| crystal | system | method | remark | result |
|---|---|---|---|---|
| clean Pd(111) single-crystal surface | ordered monolayer of the carboxylic acid C19H38O2 (R-COOH → RCOO* + ½ H2, R = octadecyl), coverage 3.81 molecules nm⁻², 1 per surface cell | optB88-vdW on rev-vdW-DF2 geometries | not checked against measurements; r2SCAN+rVV10's magnetism here may be an artefact; noisy by about 0.05 eV | work function Φ of the uncoated substrate 5.58 eV |
| Σ7(321)[-111] symmetric tilt GB of CsCl-type NiAl with Co replacing Ni | 3.26 at/nm² of solute | PBEsol + Landauer transport | the same calculation in r2SCAN missed its lab check on pure metals' clean boundaries; what a magnetic solute adds depends strongly on the functional; the functionals differ on the solute's moment; may not be converged; its magnetic state is unsure | solute contribution to the specific grain boundary resistance 0.205 fΩ m²; areal resistance 0.914 fΩ m²; average electron reflection coefficient 49.0 %; area-normalised Landauer conductance, G/A 0.5357 ×10¹⁵ S/m² |
| Si0.5Ge0.5(100)-(2×1), with one Cl on each dimer atom | etch step (*Si)2(*SiCl)GeCl + HCl(g) → (*Si)(*SiCl)GeCl2 + *SiH (HCl breaking the Ge-Si back bond), at the Ge that starts bonded to Cl at 2.16, Si at 2.40, Si at 2.41 and Si at 2.46 Å, whose 2.41 Å bond breaks, 1.22 nm² cell | r2SCAN+rVV10 | this method missed its lab check on barriers; a lower path may exist; one random arrangement of the alloy | activation barrier relative to the adsorbed reactants 1.90 eV; ΔE‡ measured from the separated reactants 1.73 eV; reverse barrier 1.46 eV; largest energy rise from any state to a later one on the reaction profile (overall barrier) 1.90 eV |
| a single Ru adatom at a close-packed step of Ag(100) | - | PBEsol | the same calculation in r2SCAN+rVV10 missed its lab check on barriers; the adatom is metastable, as it's lower once it enters or rearranges the surface | activation energy for adatom hopping on the upper terrace 0.994 eV; hop barrier for an adatom attached at the step's foot, moving along the step 0.556 eV; activation energy for hopping down over the step edge, starting at the upper edge 1.347 eV; ES barrier for descent by hopping, E_saddle(step) − E_saddle(terrace) 0.419 eV; step-descent barrier by exchange, from the upper step edge 0.292 eV; step-edge (Ehrlich–Schwoebel) barrier for interlayer exchange, descent saddle minus terrace saddle -0.636 eV |
| zinc-blende SZn | Ba_Zn | HSE06 | - | d_min(Ba–S), q = +2 2.91 Å; Δr(Ba) from the lattice site, q = +2 1.08 Å; d_min(Ba–S), q = +1 2.80 Å; Δr(Ba) from the lattice site, q = +1 0.93 Å; d_min(Ba–S), q = 0 2.77 Å; Δr(Ba) from the lattice site, q = 0 0.48 Å |
| zinc-blende AsGa | V_Ga-O_As, charge -2, C3v symmetry, local vibrational mode: the only one, 2-fold degenerate | r2SCAN | the cell may be too small | harmonic frequency ω 403 1/cm; harmonic vibrational frequency (64-site supercell, single k-point) 406 1/cm; harmonic LVM frequency with the defect's ¹⁶O replaced by ¹⁸O 382 1/cm |
| amorphous InZnO_x (In/Zn = 2/1) | O atom (bonded to 2 In and 2 Zn at 2.03 to 2.16 Å), defect-free quenched configuration #7 | r2SCAN | such values missed their lab check; a learned potential made the glass | oxygen-17 quadrupolar coupling C_Q -2.89 MHz; quadrupolar asymmetry parameter ηQ 0.18 |
| amorphous GaZnO_x (Ga/Zn = 1/2) | Ga atom (bonded to 4 O; 3.94 Å from the defect) at interstitial H (charge -1; as H on metal; nearest metals Zn at 1.7 Å, Zn at 1.8 Å, Zn at 2.7 Å, Zn at 3.0 Å and Zn at 3.3 Å) | LAK on r2SCAN geometries | such values missed their lab check; a learned potential made the glass; usually not the lowest form at this charge; includes a lasting rearrangement of the glass | ⁷¹Ga quadrupole coupling constant (C_Q) -18.9 MHz |
| a-Si₂N₂O with surface densities of 1.7 NH₂, 3.4 OH and 3.4 NH per nm² | recoil ejection of Si(OH) from the surface, outward-normal kick to the whole Si(OH) group, 1 Si-O and 2 Si-N bonds to the surface, Si 2.26 Å below the highest atom, 1.18 nm² cell, 0 K | r2SCAN molecular dynamics | not checked against measurements; a learned potential made the glass; the threshold for a recoil of one of its atoms alone could be quite different | threshold recoil energy (at which the Si leaves as fragment of 1 Si, 1 N, 2 H and 1 O) 21.0 eV |
| hydroxylated α-Al₂O₃(0001) (5.1 terminal OH/nm², 5.1 bridging OH/nm²) | N atom (in C9H17N2Zr; bonded to 2 C and Zr; one of 2 alike) of the adsorbed product of the step O-H* + ZrCp(NMe2)3 → O-Zr(C5H5)(NMe2)2* + HNMe2, coverage 0.73 × 10¹⁴ cm⁻² | r2SCAN on r2SCAN+rVV10 geometries | the product may have lower forms | net Bader charge of the nitrogen atom in the ground state -1.31 e; Bader charge on N in the core-hole state, including the charge of the hole -1.21 e; Bader electron gain ΔN of the adsorbate in response to core ionization (overestimates the transferred charge) 0.08; full span of initial-state N 1s XPS shifts within the set of like atoms (highest − lowest) 0.26 eV |
| HCOOH(a) → CHOH(a) + O(a) on Ir(111) precovered with 1.9 hexafluoroacetylacetonato ligands/nm² | 1.61 nm² cell, hfac: hexafluoroacetylacetonate | optB88-vdW//rev-vdW-DF2 | the same calculation in rev-vdW-DF2 missed its lab check on clean surfaces' barriers | forward activation barrier from the adsorbed reactant 1.00 eV; reverse reaction barrier with respect to separately adsorbed products 0.70 eV |
| Si-Ge bond breaking by HF(aq) plus H₃O⁺(aq) in SiGe modeled as a Si(OH)₃-GeH₃ cluster | associative mechanism, 3 additional explicit waters, preformed etchant complex at 1 mol/L | ωB97M-V/C-PCM//B3LYP-D4 | this method missed its lab check; the change with temperature is unreliable; ωB97M-V's barriers for Ge and SiGe are far above those from measured etch rates | base-10 logarithm of the per-bond Eyring rate in s⁻¹ at 80 °C and a pre-associated etchant concentration of 1 mol L⁻¹ -2.2 |